DFT results

compound  symmetry  system  method  result
Ag5SbZr  P4/mmm, No. 123  -  PBEsol  lowest q = 0 optical phonon frequency ν_opt (minus sign if imaginary) 60.66 cm⁻¹; ρ_ph(300 K) in the ab plane 31.43 μΩ·cm; 300 K lattice-scattering resistivity along c 53.55 μΩ·cm; total EPC strength λ 0.599; electron MFP at 300 K 3.921 nm
kotulskite (PdTe)  P63/mmc  -2.25% uniaxial strain along [0001], other dimensions held  HISS  lowest q = 0 optical phonon frequency ν_opt (minus sign if imaginary) 78.45 cm⁻¹
Ag5Sr  F-43m, No. 216  -  HISS  lowest q = 0 optical phonon frequency ν_opt (minus sign if imaginary) 48.81 cm⁻¹
BeCuGaS3  Cm, No. 8  -  PBEsol  lowest q = 0 optical phonon frequency ν_opt (minus sign if imaginary) 88.11 cm⁻¹; average high-frequency dielectric constant 7.363; n_avg (long-wavelength limit, mean over directions) 2.713
Ba5Mg  P-62m, No. 189  -  PBEsol  lowest q = 0 optical phonon frequency ν_opt (minus sign if imaginary) 37.54 cm⁻¹
Pd5SbY  P4/mmm, No. 123  -  HSE06  lowest q = 0 optical phonon frequency ν_opt (minus sign if imaginary) 98.71 cm⁻¹
KLi4NBr2  R-3m  -  HSE06  lowest q = 0 optical phonon frequency ν_opt (minus sign if imaginary) 66.98 cm⁻¹
AlIn2La  P4/mmm, No. 123  -  optB88-vdW  lowest q = 0 optical phonon frequency ν_opt (minus sign if imaginary) 63.39 cm⁻¹
BiGe2SbSe5  Cm, No. 8  -  r2SCAN  lowest q = 0 optical phonon frequency ν_opt (minus sign if imaginary) -75.42 cm⁻¹
In2Mg2O5  R3m, No. 160  -  MACE-MPA-0 (machine-learned potential)  lowest q = 0 optical phonon frequency ν_opt (minus sign if imaginary) 62.31 cm⁻¹
zinc oxide (ZnO)  P3m1, No. 156  -  HSE06  lowest q = 0 optical phonon frequency ν_opt (minus sign if imaginary) 60.37 cm⁻¹
Al2NP  Pmc21  -  PBEsol  lowest q = 0 optical phonon frequency ν_opt (minus sign if imaginary) 130.3 cm⁻¹